First-principles data

NbMo [Cmmm], (010) surface, 4.5 Å film by PBE -> vacuum work function 4.2 eV
NiCuAl [P3m1], (11-20) surface, 4.0 Å film by PBE -> vacuum work function 4.1 eV
ordered ZrSi₁.₅Ge₀.₅(100) surface [C2], 6.7 Å film by LDA -> vacuum work function 4.3 eV
D022 NbPd₃(100) surface, 7.8 Å film by PBE -> vacuum work function 4.6 eV
BaSi(100) surface [Cmcm], 9.9 Å film by PBE -> vacuum work function 2.7 eV
PdTaNbS₆ [Cm], freestanding sheet, 1 layer by LDA -> vacuum work function 5.8 eV
SnPb₂SiCGe₃(010) surface [Amm2], 8.3 Å film by PBE -> vacuum work function 4.3 eV
corundum V₂O₃(0001) surface, 4.7 Å film by LDA -> vacuum work function 3.3 eV; vs measured: V2O3 (R-3c): work function 4.9 eV (average for clean surface)
VNi2, (001) film, about 8 Å thick, with Pt for the outermost Ni by r2SCAN -> vacuum work function 5.2 eV
LiGaGe(112̄0) surface [P6₃mc], 6.3 Å film by SCAN -> vacuum work function 4.6 eV
FeSi-type RuGe(001) surface, 9.8 Å film by PBE+rVV10L -> vacuum work function 4.6 eV
TiMoSe₄ [Pmma], freestanding sheet, 1 layer by PBE+D2 -> vacuum work function 5.5 eV